Calculated properties

## H adatom on the Ir(211) surface with an initial O areal density of 3.7 nm⁻², 1.09 nm² surface supercell
rev-vdW-DF2 results
shortest H–Ir bond length between adsorbate and surface: 1.78 Å